Simulation summary

compound, symmetry, method, result
Ba4Sm2Cu2O9, P-4n2, r2SCAN+U, O 2p electron count per atom (filled states) 5.2; occupied O 2p band center relative to the valence band maximum -1.82 eV
tetragonal V2WZn, "P4/mmm, #123", r2SCAN meta-GGA, magnitude of the V spin magnetic moment with spin-orbit coupling 0.92 μB
C16H14N2O2S, P-1, r2SCAN+rVV10, E(VB) − E(VB−1) 0.03 eV
L10 PtZn, -, r2SCAN meta-GGA, formation energy per atom -0.59 eV atom⁻¹
orthorhombic SrAu2SnSe4, "I222, #23", r2SCAN with spin–orbit coupling, spin-orbit-induced spin splitting in the valence band 17 meV; k-linear spin-splitting coefficient of the valence band 0.25 eV Å; conduction-band spin splitting Δc 0.00 meV; spin-splitting strength α in the conduction band 0.18 eV Å
trigonal Cr5Te6, "P-31c, #163", HSE06 hybrid DFT, calculated electronic band gap 0.00 eV
tetragonal Cs3CuCl5, "I422, #97", r2SCAN+U+rVV10, Cs 5p electron count per atom (filled states) 6.0; occupied Cs 5p band center relative to the valence band maximum -6.18 eV; Cu 3d electron count per atom (filled states) 9.3; occupied Cu 3d band center relative to the valence band maximum -3.51 eV; Cl 3p electron count per atom (filled states) 5.7; occupied Cl 3p band center relative to the valence band maximum -1.23 eV
monoclinic K3TlIn2I6, "C2/m, #12", r2SCAN+rVV10, average Bader volume per K atom 22.8 Å^3; average Bader volume per Tl atom 34.1 Å^3; average Bader volume per In atom 33.2 Å^3; average Bader volume per I atom 56.8 Å^3